crystal	space group	theory	result
SrAg4Au	No. 216	r2SCAN	nearest-neighbour spacing d(Ag–Ag) 2.78 Å; nearest-neighbour Ag–Au distance 3.28 Å; nearest-neighbour Sr–Ag distance 3.28 Å
MgSnF4	No. 36	r2SCAN	electron effective mass along the c axis 0.56 m0; electron effective mass along the b axis 0.88 m0; conduction-band effective mass along a 1.0 m0
Mo2Pt	No. 141	r2SCAN	volume-normalized absorption cross section of a small nanosphere in water (400–700 nm) 9.6 μm²/μm³; volume-normalized absorption cross section of a small nanosphere in water (700–1350 nm) 2.8 μm²/μm³
Ag6ZnSn	No. 38	r2SCAN	ħω_p (intraband, unscreened) 7.25 eV; unscreened plasma energy (minimum over polarisation directions) 6.86 eV; −ε1/ε2 at 633 nm 1.6; total solar absorptance of an opaque surface 20 %; T_vis of a 10 nm film 28 %; hyperbolic bandwidth 0.00 eV
ZnTiTeO6	P-31c	r2SCAN shifted to the HSE06 gap	direct absorption onset at α = 1 μm⁻¹ 4.39 eV; calculated offset of the absorption onset above the band gap 0.27 eV; direct absorption onset at α = 10 μm⁻¹ 4.61 eV; absorption coefficient at 589 nm from direct transitions 0.00 per μm; ideal PCE at 0.5 μm absorber thickness (direct transitions only) 0.0 %
YPtGa3	I4mm	r2SCAN	stiffness coefficient c11 142 GPa; stiffness coefficient c12 65.8 GPa; stiffness coefficient c13 96.4 GPa; stiffness coefficient c33 163 GPa; stiffness coefficient c44 32.8 GPa; stiffness coefficient c66 42.7 GPa
NiPt4Au	No. 123	r2SCAN	DOS at EF 0.65 per eV per atom
GaCrIrO6	No. 102	r2SCAN+U	electric field gradient Vzz at Ga 3.45 ×10²¹ V/m²; EFG asymmetry parameter η at the Ga site 0.25; magnitude of e²qQ/h at the Ga site 14.3 MHz; highest-frequency Ga NQR line 7.22 MHz; electric field gradient Vzz at Cr -2.83 ×10²¹ V/m²; EFG asymmetry parameter η at the Cr site 0.80